First-principles data

At the HSE06 level, lonsdaleite germanium shows a computed band gap of 0.40 eV.